TiNF (P4/nmm)
functional: r2SCAN
r2SCAN-calculated gap in the absence of spin-orbit effects: 0.80 eV

RbNaCeO3 (P21/m)
functional: r2SCAN
r2SCAN-calculated gap in the absence of spin-orbit effects: 2.49 eV

CsIn3O5 (Pnma)
functional: r2SCAN
r2SCAN-calculated gap in the absence of spin-orbit effects: 2.15 eV

CaLa2Se4 (Fd-3m)
functional: r2SCAN
r2SCAN-calculated gap in the absence of spin-orbit effects: 2.63 eV

Sr2BiGaO6 (I4/m)
functional: r2SCAN
r2SCAN-calculated gap in the absence of spin-orbit effects: 1.00 eV

MgS (R3m)
functional: r2SCAN
r2SCAN-calculated gap in the absence of spin-orbit effects: 4.15 eV

Pb5SnBr12 (C2/m)
functional: r2SCAN
r2SCAN-calculated gap in the absence of spin-orbit effects: 2.44 eV

stillwellite-type BaBPO5
functional: r2SCAN
r2SCAN-calculated gap in the absence of spin-orbit effects: 6.40 eV